Computed values

We ran r²SCAN on K2MgAs2O7 in P-421m and found that its crystallographic density D_x is 3.10 g cm⁻³, its energy above the convex hull of competing phases is -3 meV atom⁻¹ and its E_coh is 4.38 eV per atom.

When monoclinic CdTeO4(010) in P2/c is calculated with r²SCAN+rVV10, the ionization potential is 7.39 eV.